Computed values

[r2SCAN ΔSCF on r2SCAN+rVV10 geometries] hydroxylated m-ZrO2(-111) at a bridging OH coverage of 4.5 nm⁻², surface Zr atom (bonded to 6 O; 1.4 Å below the adsorbate-free surface's top heavy atom) beside intact adsorbed acetic acid, surface coverage 0.75 nm⁻² (remark: its lab check passed, but had no case like this; at best metastable, as a reacted form is lower; a bond of the surface opens; less sure for a transition metal in a compound): core-level Zr 3d5/2 binding-energy shift (relative to the substrate's own line) = 0.29 eV, initial-state part of the Zr 3d5/2 shift (relative to the substrate's own line) = 0.19 eV, final-state (screening) part of the Zr 3d5/2 shift (relative to the substrate's own line) = 0.10 eV
[ωB97M-V/C-PCM//B3LYP-D4] Si–O hydrolysis (cluster: SiF3-OSi(OSiH3)3, model for: SiO2, reagent and solvent: water), associative mechanism, in pure water, 3 extra water molecules treated explicitly (remark: this method missed its lab check): Gibbs energy of the third intermediate relative to the separated reactants (adduct, 25 °C) = 26.1 kJ/mol, Gibbs energy of the fourth transition state relative to the separated reactants (Si-O breaks, 25 °C) = 35.0 kJ/mol, Gibbs energy of the product complex relative to the separated reactants (25 °C) = 42.8 kJ/mol
[ωB97X-D3(BJ)] transition state of the gas-phase oxygen transfer Ru(C2H5)Cp(CO) + N2O → RuO(C2H5)Cp(CO) + N2, singlet PES: magnitude of the imaginary frequency = 915 cm-1, Ru-N distance (additional bond between the two reactants) = 3.08 Å, Ru-N Mayer bond order (additional bond between the two reactants) = 0.15, total Hirshfeld charge on the first reactant's atoms = 0.04 e
[scalar-relativistic ωB97M-V] isolated system of one neutral lithium atom and one neutral aluminum atom, pair energy minus the sum of the isolated-atom energies, lowest state found (remark: not checked against measurements): interaction energy (0.05 Å apart) = 8103.2 eV, interaction energy (0.07 Å apart) = 5203.3 eV, interaction energy (0.1 Å apart) = 3126.5 eV, interaction energy (0.125 Å apart) = 2206.4 eV, interaction energy (0.15 Å apart) = 1626.5 eV, interaction energy (0.2 Å apart) = 972.3 eV
[DD-PBE0 on HSE06 geometries] hexagonal lanthana (P-3m1), Vac_La-Vac_O pair, charge -2, spin 1/2, on the O site with 4 La at a mean 2.39 Å, about Cs symmetry, nucleus: La with 6 O at 2.35 to 2.66 Å, 4.02 Å from the atom with the most spin, mean of 2 alike: net spin on the atom (in its Voronoi cell) = 0.215 electrons
[HSE06 on r2SCAN geometries] amorphous indium gallium zinc oxide with an atomic ratio of In:Ga:Zn = 1:3:6, O atom (bonded to 1 In, 1 Ga and 1 Zn at 1.80 to 2.11 Å), defect-free quenched configuration #1 (remark: such values missed their lab check; a learned potential made the glass): quadrupole coupling C_Q of ¹⁷O = 5.95 MHz
[HSE06 on r2SCAN+rVV10 geometries] a free-standing (111) film of 2 cation layers cut from polar orthorhombic (Pca21) HfO2, polar axis c, bare (remark: not checked against measurements; the k-mesh can miss a band edge): ionisation energy (polarization's positive face) = 7.11 eV, ionisation energy (polarization's negative face) = 7.99 eV, electron affinity (polarization's positive face) = 1.84 eV, electron affinity (polarization's negative face) = 2.72 eV, theoretical band gap (counting any surface states) = 5.27 eV
[LDA] 5-layer stack of WSe2 in AbA BaB AcA CaC AcA stacking, stacking written from the bottom layer up, anion sites capitalized (remark: not checked against measurements): spacing between the facing atomic planes of layers 1 and 2 (from the bottom) = 3.067 Å, spacing between the facing atomic planes of layers 2 and 3 (from the bottom) = 3.091 Å, spacing between the facing atomic planes of layers 3 and 4 (from the bottom) = 3.073 Å, spacing between the facing atomic planes of layers 4 and 5 (from the bottom) = 3.067 Å